Calculated properties

PBE0 predicts that MgZnCl4 [P-1] has a theoretical energy band gap of 6.69 eV.
MACE-MPA-0 (machine-learned potential) predicts that In at the Sn position (In_{Sn}) (site 2 of 2) in SnSi2Ge3 [P1, No. 1] (substitution level 1/4) has a substitution energy of 0.27 eV.
PBEsol gives the (100) face of Fe2Co [Fmmm, No. 69] (4.2 Å thick film) an avg. NN distance r_NN of 2.363 Å, a geometric slab thickness excluding atomic radii of 2.728 Å and a smallest interatomic separation of 2.356 Å.
LAK predicts that Al at the Si position (Al_{Si}) in PbSiC2 [P-4m2, No. 115] (substitution level 1/8) (remark: doubtful: it includes the strain energy of another functional's geometry) has a substitution energy of 0.28 eV.
PBEsol gives the (11-20) surface of TaInS2 [P-6m2] (8.2 Å film) a density of states N(E) averaged over approximately E_F ± 0.2 eV of 0.559 states/eV per atom.
PBEsol gives a neutral O vacancy (next to 4 Mg and 2 Mn) in LiMg6MnO8 [P4/mmm] (32-atom cell) a density of states N(E) averaged over approximately E_F ± 0.4 eV of 0.044 states/eV per atom, a spin polarization P close to the Fermi level of 19.82 %, a total magnetic moment per cell of 7.996 μB and a maximum local spin moment of 3.224 μB.
r²SCAN predicts that a neutral Sr-on-Sb antisite in SrCuSb [P63/mmc] (24-atom cell, from the pure elements) has a formation energy E_f of 5.48 eV.
PBE0@PBE predicts that Ga5P2As2Sb [Cm, No. 8] has a theoretical energy band gap of 1.94 eV.
HSE06@PBE predicts that the (001) surface of CsI3 [Pnma] (15.7 Å film) has a CBM depth below vacuum of 3.83 eV.
r²SCAN gives HfTiV2O8 [Immm] a net spin moment of 0.17 μ_B/atom.
PBEsol predicts that Al at the Si position (Al_{Si}) (site 3 of 3) in HfSiC2 [P3m1, No. 156] (substitution level 1/9) has a substitution energy of 1.20 eV.
LDA gives the (11-20) face of InGaNAs [R3m, No. 160] (7.4 Å thick film) a valence band maximum below the vacuum level of 4.85 eV.
r²SCAN predicts that Zn3CdTe2Se2 [Fmm2, No. 42] has a ΔE_f of -0.67 eV/atom.
MACE-MPA-0 (machine-learned potential) predicts that Zn2SnGeO6 [R3] has a bulk modulus B of 148 GPa.
HSE06 gives ScAlN2 [R-3m, No. 166] a theoretical widest gap in the density of states around E_F of 1.922 eV and a theoretical energy separation between the highest filled and lowest empty states of 1.922 eV.
PBE+rVV10L predicts that Nb2AsP [Imm2] (remark: doubtful: it includes the strain energy of another functional's geometry) has a ΔE_f of -0.85 eV/atom.
r²SCAN gives In3GaSe3S [P3m1, No. 156] a theoretical widest gap in the density of states around E_F of 0.964 eV and a theoretical energy separation between the highest filled and lowest empty states of 0.964 eV.
r²SCAN gives a neutral O interstitial defect (O_{i}) in HfNbC2 [R-3m, No. 166] (28-atom host supercell) a largest host-atom relaxation distance of 0.238 Å.
PBEsol predicts that PtHgSi2 [P-3m1, No. 164] has an average volume per atom of 18.7 Å³ per atom.
PBEsol gives the (010) face of In2AlGaP4 [Cm, No. 8] (10.1 Å thick film) a CBM depth below vacuum of 4.33 eV.
PBEsol predicts that HfZrN2 [Pmmn, No. 59] has a density of states N(E) averaged over approximately E_F ± 0.2 eV of 0.264 states/eV per atom.
SevenNet-l3i5 (machine-learned potential) gives the (0001) face of ilmenite magnesium metastannate (4.6 Å thick film) a surface energy per unit area of 0.81 J/m2.
PBE gives a neutral O vacancy (6-fold site) in Sr2ZrTiO6 [I4/m] (30-atom cell, from the pure elements) a formation energy E_f of 6.03 eV.
LDA+U gives the (010) face of Li2MnO2F [Cc, No. 9] (13.1 Å thick film) (remark: doubtful: it includes the strain energy of another functional's geometry) a surface energy per unit area of 1.70 J/m2.
LDA gives a neutral C vacancy (V_{C}) in TiC (titanium monocarbide) [P63/mmc, No. 194] (32-atom host supercell) a density of states N(E) averaged over approximately E_F ± 0.4 eV of 0.246 states/eV per atom.
PBEsol gives a neutral Ga vacancy (V_{Ga}) in InGaO3 II (30-atom host supercell) an avg. 1NN radial relaxation around the defect (+ outward, − inward) of 0.111 Å and a largest host-atom relaxation distance of 0.118 Å.
PBE gives C3Si5 [R3m, No. 160] a density of states N(E) averaged over approximately E_F ± 0.2 eV of 0.188 states/eV per atom.
PBE gives the (010) face of Pt3Se2Te4 [Cm, No. 8] (7.9 Å thick film) an avg. NN distance r_NN of 2.559 Å, a geometric slab thickness excluding atomic radii of 6.282 Å and a smallest interatomic separation of 2.404 Å.
r²SCAN gives a neutral B vacancy (V_{B}) in LaRu2Al2B [P4/mmm, No. 123] (24-atom cell, μ_i = μ_i(pure element)) a formation energy E_f of 1.93 eV.
PBEsol gives Ga2AlAsSb2 [P3m1] a single-crystal elastic constant C44 of 28.56 GPa, a VRH Poisson's ratio of 0.271, a Vickers hardness (empirical model) of 4.680 GPa, an isotropic aggregate V_P of 4.441 km/s, a shear sound speed (polycrystalline) of 2.491 km/s and a Debye temperature from elastic constants of 275.6 K.
PBE+D3(BJ) predicts that a sheet of NbSe2 [P63/mmc] (2 layers) has an avg. NN distance r_NN of 2.592 Å, a thickness between the outermost atoms of 9.500 Å and a mean spacing of neighbouring layers of 6.124 Å.
r2SCAN+D3(BJ) predicts that neutral Se on the Te site (Se_{Te}) in W2S2SeTe [P3m1, No. 156] (24-atom host supercell) has an avg. 1NN radial relaxation around the defect (+ outward, − inward) of -0.028 Å and a largest host-atom relaxation distance of 0.029 Å.